First-principles data

We ran r²SCAN on the Cd_B defect in TaB₂ (P6/mmm) and found that its Cd Bader charge is -0.65 e, its Cd site moment, m(Cd) is 0 μB, its V_rel is 17.9 Å3, its minimum Cd-B distance is 2.06 Å and its minimum Cd-Ta distance is 2.63 Å.